Calculated properties

* Hg<sub>2</sub>SnS<sub>2</sub>Br<sub>2</sub> in P2<sub>1</sub>/c, (100) facet: r2SCAN+rVV10 surface energy 0.29 J/m^2
* K<sub>4</sub>HgAs<sub>2</sub> in R-3m, (10-17) facet: r2SCAN+rVV10 surface energy 0.32 J/m^2